Computed values

When a substitutional K impurity (KSi) in Si (q = 0, 1 unpaired e⁻, off-site K, n_def = 1 × 10²⁰ cm⁻³) is calculated with HSE06 (partly with r²SCAN force constants) + T-matrix and Boltzmann transport (remark: the same calculation in r2SCAN missed its lab check; leaves out scattering by the defect's spin or reorientation; from a small supercell, whose images affect the defect strongly; rough, as an atom is too loosely held to be harmonic), the κ_L reduction at 300 K is 68 % and the Δ(1/κ) at 300 K is 12 m K/kW. When Ca on C's site in 4H-SiC (P63mc) (4H polytype, hexagonal (h) C site, charge +2, Ca relaxed off the site, no free-carrier scattering, 1e20 defects/cm³, averaged over directions) is calculated with r²SCAN + T-matrix and Boltzmann transport (remark: this method missed its lab check on dopants that give free carriers; the defect's scattering is probably a little low; may not be converged in the phonon mesh; rough, as its electronic state depends on the k-points), the κ_L reduction at 300 K is 66 % and the Δ(1/κ) at 300 K is 4.6 m K/kW. We ran r²SCAN + T-matrix and Boltzmann transport on a B-for-Ga substitution (BGa) in alpha-Ga₂O₃ (charge state +4, off-center B, free-carrier scattering neglected, defect concentration 1×10²⁰ cm⁻³, directionally averaged) (remark: this method missed its lab check on dopants that give free carriers; the defect's scattering is probably a little low; rough, as an atom is too loosely held to be harmonic) and found that its κ_L reduction at 300 K is 42 % and its Δ(1/κ) at 300 K is 45 m K/kW. We ran PBEsol (partly with r²SCAN force constants) + T-matrix and Boltzmann transport on a K-for-In substitution (KIn) in InP (1×10²⁰ cm⁻³ defects in the -2 charge state, K displaced from the lattice site on relaxation, without phonon–carrier scattering) (remark: the same calculation in r2SCAN missed its lab check on dopants that give free carriers; the defect's scattering is probably a little low) and found that its κ_L reduction at 300 K is 75 % and its Δ(1/κ) at 300 K is 57 m K/kW. When a Sb-for-Zn substitution (SbZn) in ZnTe (+1 charge state, 1 × 10²⁰ defects per cm³, excluding phonon scattering by free carriers) is calculated with HSE06 (partly with r²SCAN force constants) + T-matrix and Boltzmann transport (remark: the same calculation in r2SCAN missed its lab check on dopants that give free carriers; the defect's scattering is probably a little low; from a small supercell, whose images affect the defect strongly), the κ_L reduction at 300 K is 61 % and the Δ(1/κ) at 300 K is 87 m K/kW. When interstitial Co (Coᵢ) in zincblende BP (F4̄3m, #216) (q = +1, S = 2/2, without phonon–carrier scattering, n_def = 1×10²⁰ cm⁻³) is calculated with r²SCAN + T-matrix and Boltzmann transport (remark: this method missed its lab check on dopants that give free carriers; leaves out scattering by the defect's spin or reorientation), the κ_L reduction at 300 K is 62 % and the Δ(1/κ) at 300 K is 3.5 m K/kW. We ran PBEsol (partly with r²SCAN force constants) + T-matrix and Boltzmann transport on a Ba-for-Zn substitution (BaZn) in ZnO (uncharged defects at 1E20/cm3, mean over crystal directions) (remark: the same calculation in r2SCAN missed its lab check; may not be converged in the phonon mesh) and found that its κ_L reduction at 300 K is 46 % and its Δ(1/κ) at 300 K is 18 m K/kW. When V on In's site in zinc-blende InAs (F-43m) (neutral, 2 unpaired electrons, 1e20 defects/cm³) is calculated with r²SCAN + T-matrix and Boltzmann transport (remark: this method missed its lab check; leaves out scattering by the defect's spin or reorientation; the host's gap nearly or wholly closes in this functional), the κ_L reduction at 300 K is 25 % and the Δ(1/κ) at 300 K is 14 m K/kW.